r2SCAN on r2SCAN+rVV10 geometries run on clean Si(100)-p(2×2) surface with asymmetric dimers, Cl atom (bonded to Si of the surface; one of 2 alike) of reacted SnCl4 (split into Cl2Sn (on Si) and 2 × Cl (on Si)), surface coverage 0.85 nm⁻² (remark: other products may be lower) finished: ground-state Bader charge of Cl = -0.77 e, Bader atomic charge q(Cl) in the core-hole final state, hole charge counted = -0.04 e, Bader electrons gained by the adsorbate upon core-hole creation (overestimates the charge transfer) = 0.18
ωB97M-V//ωB97X-D3(BJ) run on gas-phase reaction InHFCl⁻ → InHCl⁻ + F (remark: not checked against measurements) finished: 0 K dissociation energy = 4.22 eV
HSE06 run on ordered Hf₀.₅Zr₀.₅O₂ in Pc, C replacing O (C(O)), polar orthorhombic phase, Hf and Zr in alternate (001) planes, charge +3, spin 1/2, on the O site with 2 Hf and 2 Zr at a mean 2.19 Å, about C1 symmetry, nucleus: O with 1 C at 1.39 Å, 2 Zr at 2.19 to 2.34 Å and 1 Hf at 2.25 Å, 1.39 Å from the atom with the most spin finished: oxygen-17 hyperfine interaction tensor eigenvalue closest to zero = 2.96 MHz, oxygen-17 hyperfine interaction tensor eigenvalue with the middle absolute value = 5.21 MHz, largest-magnitude principal value of the ¹⁷O hyperfine tensor = -37.7 MHz, core-polarization contribution to the ¹⁷O isotropic hyperfine coupling constant = 9.70 MHz
r2SCAN-D4/SMD//B3LYP-D4 run on Si–O bond cleavage in Si(OH)₃-OSn(OH)₃ (tin silicate cluster model) by HF with H₃O⁺ in aqueous solution, associative reaction path, 1 M etchant as a preformed complex, 3 added explicit waters (remark: this method missed its lab check; the metal has fewer neighbors than in many solids, so may react far more easily than its film; the metal may hold too few waters; forms with a further bridge, which can be much lower, were left out) finished: overall free-energy barrier ΔG‡ (25 °C, largest climb from the reactants or any earlier minimum) = 43.4 kJ mol⁻¹, decadic logarithm of the Eyring–Polanyi rate per bond in s⁻¹ at 25 °C with the pre-formed etchant complex at 1 mol dm⁻³ = 5.2
rev-vdW-DF2//r2SCAN+rVV10 run on Mo(110) with 8.0×10¹⁴ F/cm² on its terrace, etch step *MoF4 + *F → MoF5(g) (the Mo is an adatom, and takes F from the terrace), periodic surface cell, 1.12 nm² in area (remark: not checked against measurements; its electronic state is in doubt; the open-shell product is less sure) finished: ΔE_rxn (to separated products) = 3.79 eV
LAK on r2SCAN geometries run on amorphous InGaZnO4, In atom (bonded to 5 O; 3.45 Å from the defect) at an O vacancy (charge 0; the missing O was bonded to 1 In, 1 Ga and 1 Zn; nearest metals In at 1.6 Å, Ga at 1.6 Å, Zn at 2.7 Å, Zn at 3.1 Å and Ga at 3.4 Å) (remark: such values missed their lab check, which had only other elements; a learned potential made the glass) finished: ¹¹⁵In C_Q = 116 MHz
a collision-limit estimate on CCSD(T)//PBE0-D3(BJ) with Lindemann falloff run on gas-phase reaction cyclo[CH2CH2CH2CH2CH2CH2CHCH] → cyclo[CH2CH2CH2CH2CH2CHCHCH] + H (remark: not checked against measurements; the program warned about an electronic state) finished: log k upper limit (base 10, k in s⁻¹) at 300 °C and 100 Pa N₂ = -15.3
ωB97M-V//ωB97X-D3(BJ) run on gaseous TiMeF3, name: trifluoro(methyl)titanium finished: C 2p contribution to the hole orbital after ionisation without geometry relaxation = 64 %, Ti 3d contribution to the hole orbital after ionisation without geometry relaxation = 21 %, H 1s contribution to the hole orbital after ionisation without geometry relaxation = 4 %, hole-orbital RMS radius (vertical ionisation) = 1.3 Å
LAK on r2SCAN geometries run on amorphous In-Ga-Zn oxide (In:Ga:Zn = 1:1:2), Zn atom (bonded to 4 O at 1.92 to 2.14 Å), defect-free, quenched sample 2 (remark: such values missed their lab check; a learned potential made the glass) finished: ⁶⁷Zn C_Q = 30.3 MHz
optB88-vdW//rev-vdW-DF2 run on the reaction Ni(tmeda)Cl2* + Al(C2H5)3* → Ni(tmeda)Cl* + Al(C2H5)3Cl* on Al/Ni-terminated NiAl(110), tmeda: tetramethylethylenediamine (remark: the same calculation in rev-vdW-DF2 missed its lab check; only an estimate, as no saddle converged; further bonds break past the saddle) finished: activation barrier with respect to the separately adsorbed reactants = 0.38 eV
CCSD(T)//PBE0-D3(BJ) run on gas-phase reaction Hf(vinyl)(OMe)3 → HfH(OMe)3 + C2H2 (remark: not checked against measurements) finished: one-step enthalpy of the transition state relative to the reactants at 298 K = 203.9 kJ mol⁻¹
HSE06 on r2SCAN geometries run on amorphous indium gallium zinc oxide with an atomic ratio of In:Ga:Zn = 2:3:1, Zn atom (neighbours O at 1.94, 1.94 and 1.96 Å; nearest metal Zn at 2.57 Å; 1.88 Å from the defect) at an O vacancy (charge +1; the missing O was bonded to 1 In, 1 Ga and 2 Zn; nearest metals Zn at 1.9 Å, Zn at 1.9 Å, Ga at 2.0 Å, In at 2.4 Å and In at 3.3 Å) (remark: a learned potential made the glass; the structure isn't a minimum in HSE06; this form is never the stable one in HSE06) finished: s-orbital spin population in the atom's PAW sphere = 0.055 electrons, spin-up minus spin-down p occupancy of the atom's PAW sphere = 0.060 electrons, nd↑ − nd↓ in the atom's PAW sphere = 0.009 electrons
r2SCAN on HSE06 geometries run on monoclinic hafnia in P2₁/c, Mn replacing Hf (Mn(Hf)), charge +1, spin 2, about C1 symmetry, nucleus: O with 3 Hf at 2.14 to 2.19 Å, 2.87 Å from the atom with the most spin (remark: the ground state is unsure) finished: nuclear quadrupole coupling constant of ¹⁷O = -10.4 MHz, net spin within the atom's Voronoi cell = 0.659 electrons
r2SCAN with semicore states run on a-In-Zn-O (cation ratio In:Zn = 1:2), Zn atom (bonded to 3 O at 1.90 to 1.92 Å), quenched sample no. 2, free of defects (remark: such values missed their lab check; a learned potential made the glass) finished: ⁶⁷Zn C_Q = 54.8 MHz
scalar-relativistic ωB97M-V run on isolated neutral Mg–Mn atom pair, lowest state found, impact parameter b = 0, vs. Ecm (remark: not checked against measurements) finished: minimum internuclear distance at a collision energy of 1 eV = 2.423 Å, minimum internuclear distance at a collision energy of 3 eV = 1.972 Å, minimum internuclear distance at a collision energy of 10 eV = 1.492 Å, minimum internuclear distance at a collision energy of 30 eV = 1.173 Å, minimum internuclear distance at a collision energy of 100 eV = 0.892 Å, minimum internuclear distance at a collision energy of 300 eV = 0.637 Å
HSE06 ΔSCF on r2SCAN+rVV10 geometries run on clean p(2×2)-reconstructed Si₀.₅Ge₀.₅(100) surface with asymmetric dimers, C atom (bonded to 3 H and O) of intact adsorbed MeOH, surface coverage 0.82 nm⁻² (remark: not checked against measurements; one random arrangement of the alloy; less sure, as electrons probably drifted into a level that the hole pulls down) finished: C 1s core-level shift (CLS) with respect to carbon bonded to 3 H and one O in the free methanol molecule = -0.38 eV
r2SCAN+rVV10 run on SiH3Me adsorbed on bare Cu(111), molecularly adsorbed at 1.14 per nm² finished: total Bader charge summed over the adsorbate atoms, net of nuclear charge = -0.05 e, adsorbate-induced work function change = -0.60 eV
LDA run on polar orthorhombic ZrO₂ (space group Pca2_1) with 12.5% of the cations replaced by Sc and 12.5% by Ta, stress-free, single Zr₂₄Sc₄Ta₄O₆₄ special quasirandom structure, collective polarization reversal through the Pbcm intermediate with oxygen crossing the cation planes (remark: the same calculation in r2SCAN+rVV10 missed its lab check; real films switch at far lower fields) finished: intrinsic coercive field from max. dE/dP along the path, forward switching = 16.3 MV/cm, homogeneous-switching coercive field from the path's steepest slope, backward = 15.3 MV/cm
LDA run on polar orthorhombic (Pca21) HfO2 with Ba on 3.12% of the cation sites and compensating vacancies on 1.56% of the O sites, (111) film at +3% biaxial strain, one quasi-random Hf31BaO63 cell, single domain, axis 1 the long one and 3 along the polarization as counted from fluorite (remark: not checked against measurements) finished: elastic stiffness constant C11 = 288 GPa, elastic stiffness constant C22 = 356 GPa, elastic stiffness constant C33 = 360 GPa, elastic stiffness constant C23 = 107 GPa, elastic stiffness constant C13 = 78 GPa, elastic stiffness constant C12 = 101 GPa
r2SCAN run on substitutional Mo on the W site in amorphous Ru₄₆W₂₈N₂₆, averaged over sites (remark: a learned potential made the glass) finished: QTAIM charge of Mo = 1.22 e, atomic volume of Mo from Bader analysis = 12.8 Å³, local magnetic moment of Mo = 0.0 Bohr magnetons, shortest interatomic distance from Mo = 2.02 Å
optB88-vdW//rev-vdW-DF2 run on MoOCl₂ surface species on a Mo₃Si(110) slab with silicon termination (remark: the same calculation in rev-vdW-DF2 missed its lab check; some starts fell apart, so it may be short-lived) finished: ΔE_ads (negative for stable adsorption) = -3.79 eV, reaction energy to form it from solid molybdenum and gaseous HCl, H₂O and H₂ = -3.01 eV
r2SCAN+rVV10 run on slab of hexagonal wurtzite AlN(0001) in contact on both sides with the (0001) surface of short-circuited ruthenium electrodes, 8 cation planes thick, hcp Ru strained to fit the film, abrupt single-domain model, at the interface that the polarization points toward (remark: not checked against measurements) finished: distance between the film's outermost cation plane and the first electrode plane = 2.49 Å, rumpling of the electrode's first atomic plane = 0.04 Å, areal Bader charge density of the nearer half of the electrode = -5.53 e/nm², mean QTAIM charge of the outermost N atoms in the film = -2.38 e, z(outermost N) − z(outermost cations) in the film (z pointing outward) = -0.63 Å
ωB97X-D3(BJ) run on transition state of the gas-phase reaction HN(CH3)2 + Si(CH3)(OSiH3)3 → CH4 + Si(OSiH3)3(N(CH3)2), singlet path; second reactant: a molecular model of a methyl; surface modeled: a low-k organosilicate finished: H···N separation in the bond undergoing cleavage = 1.16 Å, order of the breaking hydrogen-nitrogen bond from Mayer analysis = 0.54, Si···C separation in the bond undergoing cleavage = 2.54 Å, order of the breaking silicon-carbon bond from Mayer analysis = 0.51, d(H–C) of the forming bond = 1.58 Å, Mayer bond order of the incipient H···C bond = 0.41
B2GP-PLYP-D3(BJ)//ωB97X-D3(BJ) run on process WHCl(g) + e⁻ → WH(g) + Cl⁺(g) + 2e⁻ (remark: not checked against measurements) finished: 0 K thermochemical threshold energy = 17.32 eV